DFT results

compound & symmetry & functional & volume [A^3/atom] \\
\hline
Rb2MnGeS4 & I-42m & r²SCAN & 25.9 \\
BiSbSe3 & P21/m & PBEsol & 29.3 \\